First-principles data

crystal; system; functional; remark; result
Si0.5Ge0.5(100)-(2×1), with one H on each dimer atom, after adsorbing 0.8 HF per nm²; 1.23 nm² cell; HSE06//r2SCAN+rVV10; "a rebuilt layer, which a real surface needn't reach; one random arrangement of the alloy; r2SCAN+rVV10 missed its lab check on level shifts"; vacuum level shift relative to the unmodified surface, referenced to the electrostatic potential deep in the slab 0.08 eV
Cl substituting for Al at the Σ9 (221)[1-10] symmetric tilt grain boundary in CsCl-type RuAl; one solute atom per 0.80 nm²; r²SCAN; not checked against measurements; "Rice-Wang change in cleavage work per impurity atom (negative when embrittling), impurity left in place on cleavage -2.68 eV; segregation-induced change in ideal work of fracture per unit area, solute staying at its as-cleaved site -0.54 J m⁻²; surface binding energy of the solute with respect to a substitutional site in bulk RuAl, solute left in place on cleavage, negative for binding -3.86 eV"
gas-phase reaction Ni(dmap)2 + HF → NiF(dmap) + Hdmap; dmap: 1-dimethylamino-2-propoxo; CCSD(T)//PBE0-D3(BJ); "not checked against measurements; a ground state's spin is unsure"; ΔH_298K for the reaction 95.2 kJ mol⁻¹
gas-phase reaction SbH2Ph → SbH + C6H6; -; PBE0-D3(BJ); -; "imaginary frequency of the transition state (absolute value) 870 1/cm; Sb-H distance of the breaking bond at the TS 1.822 Å; Sb-C distance of the breaking bond at the TS 2.267 Å; TS C-H bond distance (bond being made) 1.381 Å"